Computed values

| Formula | Space group | Case | Theory | Remark | Result |
|---|---|---|---|---|---|
| 3C-SiC | - | Ti_C | r2SCAN with HSE06 band edges | a lower state may be missing; this method missed its lab check on levels | zero phonon line (hole capture at charge +1) 1.78 eV; relaxation energy (hole capture at charge +1) 0.21 eV; mean phonon energy (hole capture at charge +1) 84 meV; lower bound on the Huang Rhys factor (hole capture at charge +1) 2.5; classical barrier to nonradiative capture (hole capture at charge +1) 3.01 eV; emission width at 300 K (hole capture at charge +1) 0.32 eV |
| N2 O1 Si2 | Cmc2_1, No. 36 | H_O | r2SCAN with HSE06 band edges | the carriers may be the host's own; this method missed its lab check on levels | zero phonon line (hole capture at charge -1) 3.62 eV; relaxation energy (hole capture at charge -1) 1.82 eV; emission width at 300 K (hole capture at charge -1) 0.85 eV |
| 2H-WSe2 | P6_3/mmc, No. 194 | Mn_i | r2SCAN+rVV10 with HSE06 band edges | a lower state may be missing; a charge may not be stable | zero phonon line (hole capture at charge +1) 1.00 eV; relaxation energy (hole capture at charge +1) 0.03 eV; emission width at 300 K (hole capture at charge +1) 0.09 eV |
| rhombohedral InSe | - | N_Se, site 3a, first coordination shell 3 × In, average site–In distance 2.65 Å | DD-RSH-CAM | this method missed its lab check on levels | zero phonon line (electron capture at charge 0) 0.90 eV; relaxation energy (electron capture at charge 0) 0.29 eV; mean phonon energy (electron capture at charge 0) 22 meV; lower bound on the Huang Rhys factor (electron capture at charge 0) 13.5; classical barrier to nonradiative capture (electron capture at charge 0) 0.31 eV; emission peak if radiative (electron capture at charge 0) 0.61 eV |
| As1 Ge1 Se1 | Pnna, No. 52 | B_Se | r2SCAN+rVV10 with HSE06 band edges | - | zero phonon line (hole capture at charge -1) 1.23 eV; relaxation energy (hole capture at charge -1) 0.19 eV; mean phonon energy (hole capture at charge -1) 23 meV; lower bound on the Huang Rhys factor (hole capture at charge -1) 8.3; classical barrier to nonradiative capture (hole capture at charge -1) 1.39 eV; emission width at 300 K (hole capture at charge -1) 0.24 eV |
| ordered Ga0.125Al0.875N | Cm, No. 8 | As_N, ordered alloy, Wyckoff position 2a, neighbors: 3 Al + 1 Ga, mean distance 1.91 Å | HSE06 hybrid DFT | - | zero phonon line (electron capture at charge +1) 4.03 eV; relaxation energy (electron capture at charge +1) 0.65 eV; mean phonon energy (electron capture at charge +1) 69 meV; lower bound on the Huang Rhys factor (electron capture at charge +1) 9.5; classical barrier to nonradiative capture (electron capture at charge +1) 4.40 eV; emission peak if radiative (electron capture at charge +1) 3.38 eV |
| ferroelectric LiTaO3 | R3c | F on O's site | HSE06 hybrid DFT | this method missed its lab check on levels | zero phonon line (hole capture at charge 0) 5.20 eV; relaxation energy (hole capture at charge 0) 0.80 eV; mean phonon energy (hole capture at charge 0) 92 meV; lower bound on the Huang Rhys factor (hole capture at charge 0) 8.8; classical barrier to nonradiative capture (hole capture at charge 0) 6.01 eV; emission peak if radiative (hole capture at charge 0) 4.39 eV |
| ordered Hf0.5Zr0.5O2 | Cmmm, No. 65 | H_O, Wyckoff 4g, CN = 1 (Hf) + 2 (Zr), ⟨d⟩ = 2.10 Å | DD-RSH-CAM | the carriers may be the host's own; this method missed its lab check on levels | zero phonon line (hole capture at charge 0) 5.63 eV; relaxation energy (hole capture at charge 0) 1.17 eV; mean phonon energy (hole capture at charge 0) 73 meV; lower bound on the Huang Rhys factor (hole capture at charge 0) 15.9; classical barrier to nonradiative capture (hole capture at charge 0) 4.27 eV; emission peak if radiative (hole capture at charge 0) 4.46 eV |